Computed values

At the DFT (PBEsol) level, a neutral S-site vacancy (VS) (site 3 of 3) in Ba6S5Te (C2/m, No. 12) (periodic cell with 36 atoms) (remark: doubtful: the moment doesn't fit the electron count, so bands are partly filled on this k-mesh) shows a calculated largest eigenvalue gap in the neighborhood of the Fermi level of 1.263 eV and a calculated energy separation between the highest filled and lowest empty states of 0.000 eV.
According to r²SCAN+D3(BJ), As on the S site (AsS) (site 3 of 8) in NbWS4 (R3m, No. 160) (1/24 substitution) has a mean density of states in a window of roughly ±0.4 eV centred on EF of 0.375 states/eV per atom.